{"formula": "zincblende BeS", "case": "(001)-plane biaxial strain: +1%", "xc": "RS-DDH", "computed band gap E_g [eV]": 4.24, "expt.": "unstrained BeS (F-43m): band gap 5.5 eV"}
{"formula": "SOBr₂", "sg": "P2₁/m", "xc": "HSE06+D3(BJ)", "computed band gap E_g [eV]": 3.40}
{"formula": "CsIBr2", "sg": "P63/mmc", "xc": "mTASK", "computed band gap E_g [eV]": 3.27}
{"formula": "MnFe₅CoNi", "sg": "Immm", "case": "(001)-plane biaxial strain: +3%", "xc": "PBEsol", "computed band gap E_g [eV]": 0.00}
{"formula": "Bi₃S₃O₂", "sg": "I4/mmm", "xc": "HSE06+D3(BJ)", "computed band gap E_g [eV]": 0.88}
{"formula": "AgMnZnAsTe₄", "sg": "I4̄", "case": "lattice fixed to that of AgLiMnAsTe₄", "xc": "evGW0@r2SCAN", "computed band gap E_g [eV]": 1.16}
{"formula": "X2-Sc₂SiO₅", "sg": "C2/c", "case": "(001)-plane biaxial strain: +1.5%", "xc": "TASK", "computed band gap E_g [eV]": 5.63}
{"formula": "LiZrCoSi", "sg": "P4/nmm", "xc": "HSE06", "computed band gap E_g [eV]": 0.00}
{"formula": "Rb₂K₂HgP₂", "sg": "R3̄m", "xc": "M06-2X", "computed band gap E_g [eV]": 2.86}
{"formula": "Ca₂NiN₂", "sg": "C2/m", "case": "uniaxially strained by +1% along [010]", "xc": "r2SCAN+rVV10", "computed band gap E_g [eV]": 0.00}
{"formula": "TiVSn₂S₈", "sg": "P3̄m1", "case": "under biaxial strain of -3.6% in the (0001) plane, other dimensions fixed", "xc": "HSE06+D3(BJ)", "computed band gap E_g [eV]": 0.00}
{"formula": "In₃AlP₃As", "sg": "Cm", "case": "under biaxial strain of +2.4% in the (010) plane, other dimensions fixed", "xc": "HSE06@PBE", "computed band gap E_g [eV]": 1.16}
{"formula": "Ag₂Au₅", "sg": "R3̄m", "xc": "HSE06", "computed band gap E_g [eV]": 0.00}
{"formula": "UFe2P2", "sg": "P4/nmm", "xc": "optB86b-vdW", "computed band gap E_g [eV]": 0.00}
{"formula": "AgHgSI", "sg": "Pmma", "case": "(001)-plane biaxial strain: +1.6%", "xc": "PBEsol", "remark": "doubtful: it relaxed to a cell whose proportions differ from the given one's by over 8%", "computed band gap E_g [eV]": 1.24}
{"formula": "K₃GaP₂", "sg": "C2/c", "xc": "LMBJ", "computed band gap E_g [eV]": 2.76}
{"formula": "Pb₂In₂S₃Po₂", "sg": "P3̄m1", "case": "(0001)-plane biaxial strain: +0.8%", "xc": "HSE06", "computed band gap E_g [eV]": 0.32}
{"formula": "Rh₃Ni₇", "sg": "C2/m", "xc": "r2SCAN", "computed band gap E_g [eV]": 0.00}
{"formula": "ZnSn₂O₅", "sg": "C2/c", "case": "lattice fixed to that of ZnGe₂O₅", "xc": "GAM", "computed band gap E_g [eV]": 1.98}
{"formula": "Au₇Ni", "sg": "I4/mmm", "xc": "r2SCAN", "computed band gap E_g [eV]": 0.00}
{"formula": "Ca₂RhPt₃", "sg": "R3̄m", "xc": "HSE06", "computed band gap E_g [eV]": 0.00}
{"formula": "Ga₂Ge₃S₃Te₃", "sg": "R3m", "xc": "HSE06", "computed band gap E_g [eV]": 0.00}
{"formula": "CaN₆", "sg": "Fddd", "case": "under biaxial strain of -3.6% in the (100) plane, other dimensions fixed", "xc": "B3PW91", "computed band gap E_g [eV]": 5.04}
{"formula": "GaAl₄N₅", "sg": "I4̄", "xc": "DD-r2SCANH", "computed band gap E_g [eV]": 5.39}